DFT results

Compound; System; Theory; Remark; pre-modification mean ICOHP of the Pd-Pd back bonds that survive, at surface Pd that becomes bonded to 2 added Br [eV]; Bond-averaged ICOHP for intact back bonds from surface Pd with 2 added Br to neighboring Pd, after modification [eV]
initially bare Pd(111), after adsorbing 11.4 Br per nm²; 0.79 nm² cell; r2SCAN+rVV10; "a rebuilt layer, which a real surface needn't reach; from a provisional projection; its electronic state is in doubt; r2SCAN+rVV10's magnetism here may be an artefact"; -0.90; -0.84